* 180° domain wall on (010) in polar orthorhombic (Pca21) ZrO2, wall preserving the tetragonal pattern but offsetting the polar layers by half a cell, Δa/a = +1.5% and Δb/b = 0% at right angles to the polar axis: r2SCAN+rVV10 average bond length of Zr in the domain interior 2.168 Å, lav(Zr), domain wall 2.206 Å, mean zirconium bond length at the transition state of the moving domain wall 2.174 Å